Q: What does LAK ΔSCF on r²SCAN geometries give for a random atom in amorphous phase of In-Ga-Zn-O with 3:2:1 cation stoichiometry (in the absence of defects) (remark: not checked against measurements; a learned potential made the glass)?
A: The core-level Ga 2p binding-energy shift (relative to its element's mean in the defect-free film, mean over 16 sites) is 0.05 eV, the core-level Ga 2p binding-energy shift (relative to its element's mean in the defect-free film, lowest of 16 sites) is -0.24 eV, the core-level Ga 2p binding-energy shift (relative to its element's mean in the defect-free film, highest of 16 sites) is 0.79 eV, the scatter (1σ) of the core-level Ga 2p binding-energy shift (over 16 sites) is 0.24 eV, the core-level Ga 2p binding-energy shift (relative to its element's mean in the defect-free film, mean over the 13 sites where it's bonded to 4 O) is 0.07 eV and the core-level Ga 2p binding-energy shift (relative to its element's mean in the defect-free film, mean over the 3 sites where it's bonded to 5 O) is -0.04 eV.

Q: What does LAK ΔSCF on r²SCAN geometries give for a Ga atom (neighbours O at 1.82, 1.85 and 1.86 Å; H at 1.65 Å; nearest metal Ga at 3.01 Å; 1.65 Å from the defect) at an O vacancy holding one H (charge +1; as H on metal; the missing O was bonded to 1 Ga and 2 Zn; nearest metals Ga at 1.9 Å, Zn at 1.9 Å, Zn at 2.5 Å, Ga at 3.3 Å and Zn at 3.4 Å) in amorphous In-Ga-Zn oxide (In:Ga:Zn = 1:1:2) (remark: not checked against measurements; a learned potential made the glass; without the cell's charged background, about 0.2 eV higher per unit of positive charge)?
A: The core-level Ga 2p binding-energy shift (relative to its element's mean in the defect-free film) is 0.37 eV.

Q: What does LAK ΔSCF on r²SCAN geometries give for a Ga atom (neighbours O at 1.83, 1.86 and 1.87 Å; H at 1.57 Å; nearest metal Ga at 2.98 Å; 1.57 Å from the defect) at an O vacancy holding one H (charge -1; as H on metal; the missing O was bonded to 2 Ga and 1 Zn; nearest metals Ga at 1.7 Å, Zn at 2.0 Å, Ga at 2.5 Å, Zn at 3.0 Å and Ga at 3.1 Å) in amorphous Ga-Zn-O with Ga:Zn = 2:1 (remark: not checked against measurements; a learned potential made the glass; metals trap two of the electrons; without the cell's charged background, about 0.2 eV higher per unit of positive charge)?
A: The core-level Ga 2p binding-energy shift (relative to its element's mean in the defect-free film) is -0.07 eV.

Task: estimate the r²SCAN ΔSCF result for a Ga atom (with a share of the trapped electrons; neighbours O at 1.86, 1.90 and 1.98 Å; nearest metal Zn at 2.44 Å; 3.14 Å from the defect) at an O vacancy holding one H (charge -1; as H on metal; the missing O was bonded to 2 Ga and 1 Zn; nearest metals Zn at 1.7 Å, Ga at 1.9 Å, Zn at 2.5 Å, Zn at 3.0 Å and Ga at 3.1 Å) in amorphous Ga-Zn-O with Ga:Zn = 1:1 (remark: not checked against measurements; a learned potential made the glass; metals trap two of the electrons; includes a lasting rearrangement of the glass; without the cell's charged background, about 0.2 eV higher per unit of positive charge).
Answer: core-level Ga 2p binding-energy shift (relative to its element's mean in the defect-free film) -0.63 eV

Task: estimate the HSE06 ΔSCF on r²SCAN geometries result for a Ga atom (neighbours O at 1.95, 1.97, 2.02, 2.04 and 2.10 Å; H at 1.66 Å; nearest metal Zn at 2.74 Å; 1.66 Å from the defect) at interstitial H (charge -1; as H on metal; nearest metals Ga at 1.7 Å, Zn at 1.8 Å, Ga at 2.8 Å, Ga at 3.0 Å and Ga at 3.1 Å) in amorphous phase of In-Ga-Zn-O with 1:4:1 cation stoichiometry (remark: not checked against measurements; a learned potential made the glass; usually not the lowest form at this charge; without the cell's charged background, about 0.2 eV higher per unit of positive charge).
Answer: core-level Ga 2p binding-energy shift (relative to its element's mean in the defect-free film) -0.61 eV

Task: estimate the PBEsol ΔSCF on HSE06 geometries result for a Ga atom (bonded to 1 H at 1.58 Å and 3 O at 1.88 to 1.93 Å; bonded to the added H; 0.2 Å into the β-Ga2O3 from the interface) at interstitial H (charge -1; 1.1 Å into the amorphous Al2O3 from the interface) in a stack of amorphous Al₂O₃ on (-201) β-Ga₂O₃ (remark: atoms' shifts narrowly missed their lab check; one small model of the interface; the glass has partly ordered).
Answer: core-level Ga 2p binding-energy shift (relative to the mean line inside the β-Ga2O3 without the defect) -0.95 eV, initial-state part of the Ga 2p shift (relative to the mean line inside the β-Ga2O3 without the defect) -0.71 eV and final-state (screening) part of the Ga 2p shift (relative to the mean line inside the β-Ga2O3 without the defect) -0.24 eV

Q: What does r²SCAN ΔSCF give for a Ga atom (neighbours O at 1.79, 1.83, 1.84 and 1.86 Å; nearest metal Ga at 2.71 Å; 2.2 Å from the defect) at an O vacancy (charge +2; the missing O was bonded to 1 In and 2 Ga; nearest metals Ga at 2.2 Å, Ga at 2.4 Å, Ga at 2.8 Å, Ga at 2.8 Å and In at 2.9 Å) in amorphous In-Ga-O with In:Ga = 1:5 (remark: not checked against measurements; a learned potential made the glass; without the cell's charged background, about 0.2 eV higher per unit of positive charge)?
A: The core-level Ga 2p binding-energy shift (relative to its element's mean in the defect-free film) is 0.12 eV.

Q: What does HSE06 ΔSCF on r²SCAN geometries give for a Ga atom (with a share of the trapped electrons; neighbours O at 1.92, 1.94 and 1.95 Å; nearest metal Ga at 2.68 Å; 1.64 Å from the defect) at an O vacancy (charge 0; the missing O was bonded to 3 Ga; nearest metals Ga at 1.5 Å, Ga at 1.6 Å, Ga at 2.6 Å, In at 3.1 Å and Ga at 3.4 Å) in amorphous In-Ga-O with In:Ga = 1:2 (remark: not checked against measurements; a learned potential made the glass)?
A: The core-level Ga 2p binding-energy shift (relative to its element's mean in the defect-free film) is -0.73 eV.

Q: What does LAK ΔSCF on r²SCAN geometries give for a Ga atom (with a share of the trapped electrons; neighbours O at 1.86, 1.87 and 1.88 Å; nearest metal Ga at 2.51 Å; 1.58 Å from the defect) at an O vacancy (charge 0; the missing O was bonded to 2 Ga and 1 Zn; nearest metals Ga at 1.6 Å, Ga at 1.8 Å, Zn at 2.5 Å, Zn at 3.0 Å and Zn at 3.4 Å) in amorphous Ga-Zn-O with Ga:Zn = 1:5 (remark: not checked against measurements; a learned potential made the glass)?
A: The core-level Ga 2p binding-energy shift (relative to its element's mean in the defect-free film) is -0.51 eV.

Task: estimate the HSE06 ΔSCF on r²SCAN geometries result for a Ga atom (with a share of the trapped electrons; neighbours O at 1.85, 1.88 and 1.90 Å; nearest metal Ga at 2.45 Å; 1.61 Å from the defect) at an O vacancy (charge 0; the missing O was bonded to 2 Ga and 1 Zn; nearest metals Ga at 1.6 Å, Ga at 1.6 Å, Zn at 2.3 Å, Ga at 2.9 Å and Ga at 3.2 Å) in amorphous Ga-Zn-O with Ga:Zn = 5:1 (remark: not checked against measurements; a learned potential made the glass).
Answer: core-level Ga 2p binding-energy shift (relative to its element's mean in the defect-free film) -0.56 eV

Task: estimate the HSE06 ΔSCF on r²SCAN geometries result for a Ga atom (neighbours O at 1.80, 1.84 and 1.91 Å; H at 1.60 Å; nearest metal Zn at 2.72 Å; 1.6 Å from the defect) at an O vacancy holding two H (charge 0; as two H on metals; the missing O was bonded to 2 Ga and 1 Zn; nearest metals Ga at 1.8 Å, Ga at 1.9 Å, Zn at 2.5 Å, Ga at 2.6 Å and Zn at 3.2 Å) in amorphous phase of In-Ga-Zn-O with 1:3:6 cation stoichiometry (remark: not checked against measurements; a learned potential made the glass).
Answer: core-level Ga 2p binding-energy shift (relative to its element's mean in the defect-free film) 0.48 eV

Task: estimate the HSE06 ΔSCF result for a Ga atom (bonded to 4 O at 1.85 to 1.87 Å; 3.8 Å from the defect's centre; 3.6 Å into the amorphous In3GaZn2O8 from the interface) at an O vacancy with added 2 H (charge +2; 1.3 Å into the amorphous In3GaZn2O8 from the interface) in a stack of bilayer of a-HfO₂ on top of a-In₃GaZn₂O₈ (remark: atoms' shifts narrowly missed their lab check; one small model of the interface).
Answer: core-level Ga 2p binding-energy shift (relative to the same atom without the defect) 0.67 eV

Task: estimate the PBEsol ΔSCF on HSE06 geometries result for a Ga atom (bonded to 3 N at 1.85 to 1.88 Å; 2.3 Å from the defect's centre; 1.0 Å into the GaN from the interface) at a Ga dangling bond (backed by three N) with added H (charge +2; 0.3 Å into the amorphous SiO2 from the interface) in a stack of SiO₂-on-GaN heterostructure with (1-100) substrate orientation (remark: atoms' shifts narrowly missed their lab check; one small model of the interface; the passivant doesn't stay bonded at the defect; a bond of the stack has broken; the defect has rebonded away from its first site; a final state kept from drawing electrons into an empty level).
Answer: core-level Ga 2p binding-energy shift (relative to the same atom without the defect) 2.33 eV, initial-state part of the Ga 2p shift (relative to the same atom without the defect) 2.41 eV and final-state (screening) part of the Ga 2p shift (relative to the same atom without the defect) -0.08 eV

Q: What does r²SCAN ΔSCF on HSE06 geometries give for a Ga atom (bonded to 4 N at 1.91 to 1.95 Å; 3.8 Å from the defect's centre; 1.0 Å into the GaN from the interface at the Ga face (0001) of GaN) at interstitial H (charge -1; 2.3 Å into the Al0.25Ga0.75N from the interface at the Ga face (0001) of GaN) in a stack of pseudomorphic Al₀.₂₅Ga₀.₇₅N layer on a GaN(0001) substrate (remark: atoms' shifts narrowly missed their lab check; one small model of the interface; the alloy is an ordered stand-in)?
A: The core-level Ga 2p binding-energy shift (relative to the same atom without the defect) is -0.43 eV.

Q: What does HSE06 ΔSCF give for a Ga atom (bonded to 3 N at 1.96 to 1.98 Å; 1.9 Å from the defect's centre; 5.8 Å into the Al0.25Ga0.75N from the interface at the metal face (0001) of Al0.25Ga0.75N) at an N vacancy (charge +1; 5.8 Å into the Al0.25Ga0.75N from the interface at the N face (000-1) of Al0.25Ga0.75N) in a stack of Si3N4 on the polar faces of Al0.25Ga0.75N (remark: atoms' shifts narrowly missed their lab check; one small model of the interface)?
A: The core-level Ga 2p binding-energy shift (relative to the mean line inside the Al0.25Ga0.75N without the defect) is 0.32 eV.

Task: estimate the PBEsol ΔSCF on r²SCAN geometries result for a Ga antisite on the As site adjacent to an As antisite on the Ga site in zincblende GaAs [F-43m, cubic] (charge 0, atom: Ga with 3 Ga at 2.38 to 2.39 Å and 1 As at 2.49 Å, part of the defect) (remark: such values missed their lab check, which had only other elements; one k-point can split like atoms by about 0.3 eV).
Answer: core-level Ga 2p binding-energy shift (relative to the perfect crystal) -0.97 eV